HSE06 on r2SCAN+rVV10 geometries predicts that an unsupported 6-cation-layer (001) slab cleaved from ferroelectric o-HfO2 (Pca21) (polar axis [001], 1 HF added to each side of the 26 Å² surface cell, positive and negative refer to the as-cut polarization) (remark: not checked against measurements; the film left that phase as it relaxed, and what it became depends on the search; rough, as the bare film leaves this phase) has an energy change from the bare film (per HF taken up, negative if favorable) of -1.933 eV.
r2SCAN+rVV10 gives a free-standing (011) film of 8 cation layers cut from polar orthorhombic (Pca21) ZrO2 (polar axis c, with 1 × (NH2⁻ added on the positive face and H⁺ added on the negative face) per 38 Å² cell) (remark: not checked against measurements; rough, as the bare film leaves this phase) an energy change from the bare film (per pair of charges put on the faces, taking up NH3, negative if favorable) of -0.402 eV.
LDA on r2SCAN+rVV10 geometries predicts that an unsupported 12-cation-layer (011) slab cleaved from ferroelectric o-Hf0.5Zr0.5O2 (Pca21) (P ∥ c, alternating Hf/Zr planes, 3 H2O(ads) per face and 1 H⁺ moved (P+ face → P− face) per 37 Å²) (remark: not checked against measurements; rough, as the bare film leaves this phase) has an energy change from the bare film (per cell, taking up H2O, negative if favorable) of -10.070 eV.